Calculated properties

Calculations on orthorhombic Cd3Hg2S5 (space group Imm2) with PBEsol yield a theoretical band gap of 0.3 eV.
Calculations on a (110)-oriented surface of tetragonal RhAg3Zn4 (space group P4/mmm) (10.8 Å thick) with HSE06 yield a theoretical band gap of 0.0 eV.
Calculations on monoclinic NbPtS2Se2 (space group Pm) with HSEsol yield a theoretical band gap of 0.0 eV.
As measured, InP (phase not stated) has a band gap of 1.35 eV (p-type layer). Calculations on tetragonal InP (space group P42/mnm) with LDA yield a theoretical band gap of 0.5 eV.
With HSE06, we obtain for a (11-20)-oriented surface of rhombohedral Hf3ZrC2N2 (space group R3m) (4.8 Å thick) a theoretical band gap of 0.0 eV.
With HSE06, we obtain for a (110)-oriented surface of tetragonal TiCu8 (space group I4/mmm) (10.9 Å thick) a theoretical band gap of 0.0 eV.
With PBEsol, we obtain for RuWNiCuAl4 (space group Fmm2) a theoretical band gap of 0.0 eV.
With PBEsol, we obtain for the (11-20) surface of YZrHCl (space group R3m) (7.0 Å film) (remark: doubtful: the gap is so narrow that the bands may be crossed or inverted) a theoretical band gap of 0.1 eV.